compound & space group & case & functional & theoretical max. energy gap near E$_{F}$ [eV] & theoretical gap between the highest occupied and lowest unoccupied levels [eV] \\
\hline
MgZnS$_{2}$ & Pna2$_{1}$ & S-site O (site 2 of 2), substituted fraction x = 1/16 & hybrid DFT (HSE06) & 3.717 & 3.717 \\
SrPtPoO$_{6}$ & P312 & neutral Po interstitial, 27 atoms/cell & DFT-PBEsol & 0.410 & 0.410 \\